bare monoclinic HfO2(001), surface Hf atom (bonded to 6 O; 0.9 Å below the adsorbate-free surface's top heavy atom) beside reacted acetylacetone (enol) (split into C5H7O2 (on Hf) and H (on O)), coverage 0.95 per nm² / PBEsol ΔSCF on r2SCAN+rVV10 geometries (remark: its lab check passed, but had no case like this; the surface is metastable, as it has a lower form; its calibration, in a metal, may not carry over; other products may be lower; less sure for a transition metal in a compound) / Hf 4f7/2 XPS binding energy referred to the vacuum level of the surface before adsorption and calibrated to a single measured peak 21.68 eV
Si(100)-2×1 surface saturated with H–Si–Si–NH2 dimers, all oriented the same way within a row, Hf atom (in C9H24HfN3; bonded to 3 N, and to 2 N of the surface) of the adsorbed product of the step N-H* + Hf(NEtMe)4 → N-Hf(NEtMe)3* + HNEtMe, adsorbate coverage of 0.85 per nm² / r2SCAN ΔSCF on r2SCAN+rVV10 geometries (remark: its lab check passed, but had no case like this; its calibration, in a metal, may not carry over; the product may have lower forms; less sure, as electrons probably drifted into a level that the hole pulls down; less sure for a transition metal in a compound) / Hf 4f7/2 XPS binding energy referred to the vacuum level of the surface before adsorption and calibrated to a single measured peak 19.29 eV
dried a-SiO2 slab with a free OH coverage of 1.4 nm⁻² and strained Si exposed at the surface, Hf atom (bonded to O and 11 C, and to O of the surface) of intact adsorbed Hf(MeCp)2Me(OMe), adsorbate coverage of 0.69 per nm² / r2SCAN ΔSCF on r2SCAN+rVV10 geometries (remark: its lab check passed, but had no case like this; one small patch, and a learned potential made the glass; the surface is metastable, as it has a lower form; its calibration, in a metal, may not carry over; less sure for a transition metal in a compound) / Hf 4f7/2 XPS binding energy referred to the vacuum level of the surface before adsorption and calibrated to a single measured peak 21.31 eV
β-Si3N4(0001) with 6.0 NH2 and 6.0 NH per nm², Hf atom (in Cl3Hf; bonded to 3 Cl, and to 4 N of the surface) of the adsorbed product of the step N-H* + HfCl4 → N-HfCl3* + HCl, coverage 0.67 per nm² / PBEsol ΔSCF on r2SCAN+rVV10 geometries (remark: its lab check passed, but had no case like this; its calibration, in a metal, may not carry over; the product may have lower forms; less sure, as electrons probably drifted into a level that the hole pulls down; less sure for a transition metal in a compound) / Hf 4f7/2 XPS binding energy referred to the vacuum level of the surface before adsorption and calibrated to a single measured peak 19.96 eV